First-principles data

TaSi3C4 [P3m1, No. 156], silicon-site vanadium (site 2 of 3), 1/12 substitution by MACE-MPA-0 (machine-learned potential) → substitution energy E_sub 0.76 eV